[PBEsol ΔSCF on r²SCAN+rVV10 geometries] hydroxylated α-Al2O3(0001), with 15.3 bridging OH per nm², B atom (in BCl; bonded to Cl, and to 2 O of the surface) of the adsorbed product of the step O-H* + O-BCl2* → (O)2BCl* + HCl (earlier: BCl3 binds at O-H and loses Cl as HCl), coverage 0.73 per nm² (remark: not checked against measurements; the product may have lower forms): core-level B 1s binding-energy shift (relative to B bonded to 3 Cl in gaseous BCl3) = -3.31 eV
[r²SCAN+rVV10] reconstruction of the clean β-phase Ga2O3 (010) face, after HCl adsorption (10.2 molecules nm⁻²), 1.37 nm² cell (remark: a rebuilt layer, which a real surface needn't reach): highest occupied level of the slab's upper half (relative to vacuum) = -7.93 eV, lowest unoccupied level of the slab's upper half (relative to vacuum) = -3.97 eV
[HSE06+rVV10 on r²SCAN+rVV10 geometries] one Ti atom on free-standing monolayer GaSe with one Se vacancy in the upper face (remark: the same calculation in r2SCAN+rVV10 missed its lab check; may not be converged): energy relative to the free atom (at the transition state for passing through) = -2.30 eV, energy relative to an adatom on the pristine sheet (at the transition state for passing through) = -1.29 eV
[r²SCAN + T-matrix and Boltzmann transport] 4H-carborundum (P63mc), magnesium on the carbon site, 4H polytype, quasi-cubic (k) C site, charge +2, 2 unpaired electrons, Mg relaxed off the site, no free-carrier scattering, 1e20 defects/cm³ (remark: this method missed its lab check on dopants that give free carriers; the defect's scattering is probably a little low; leaves out scattering by the defect's spin or reorientation): mean phonon-defect scattering rate from the force-constant change alone (2 THz) = 0.78 ns⁻¹, mean phonon-defect scattering rate from the force-constant change alone (3 THz) = 7.1 ns⁻¹, mean phonon-defect scattering rate from the force-constant change alone (4 THz) = 300 ns⁻¹, mean phonon-defect scattering rate from the force-constant change alone (6 THz) = 85 ns⁻¹, mean phonon-defect scattering rate from the force-constant change alone (8 THz) = 200 ns⁻¹, mean phonon-defect scattering rate from the force-constant change alone (12 THz) = 230 ns⁻¹
[transition-state theory on optB88-vdW//r²SCAN+rVV10] β-Si3N4(0001) with surface group densities of 6.0 nm⁻² (OH) and 6.0 nm⁻² (NH), reaction O-[C3H9Si]* + Hf(NMe2)4 → O-Hf(NMe2)3* + [C3H9Si]NMe2 (Hf(NMe2)4 = tetrakis(dimethylamido)hafnium) at a full inhibitor layer of (dimethylamino)trimethylsilane (bound by SiMe3(NMe2) + H* → SiC3H9* + C2H7N; 2.0 per nm²), less one molecule per cell,, 1.50 nm² cell, gas at 10 Pa (remark: not checked against measurements; an unconfirmed saddle; the separated products may be too high; the slab has a lower form; with estimated vibrations): log10 of the net rate per site in s⁻¹, ignoring competing reactions (150 °C) = -18.5, log10 of the net rate per site in s⁻¹, ignoring competing reactions (250 °C) = -13.6, log10 of the net rate per site in s⁻¹, ignoring competing reactions (350 °C) = -11.8
[HSE06 hybrid DFT] ordered Hf0.5Zr0.5O2 (Pc), copper on the hafnium site, polar orthorhombic phase, Hf and Zr in alternate (001) planes, charge +1, spin 2, about C1 symmetry, nucleus: O with 1 Cu at 1.94 Å and 2 Zr at 2.04 to 2.16 Å, 1.94 Å from the atom with the most spin (remark: this charge is never the stable one; a lower, rearranged state exists): net p spin on the atom (in its PAW sphere) = 0.222 electrons
[r²SCAN+rVV10] gaseous bis(1-dimethylamino-2-methyl-2-propoxo)tin (Sn(dmamp)2), C atom (bonded to 3 H and C; one of 4 alike), isolated molecule: bond length C-H = 1.09 Å, bond length C-C = 1.53 Å
[RPBE//rev-vdW-DF2] splitting of CH3NH2* into co-products CH3* and NH2* on the (0001) face of ruthenium (remark: not checked against measurements): reaction energy (each species adsorbed separately) = -0.12 eV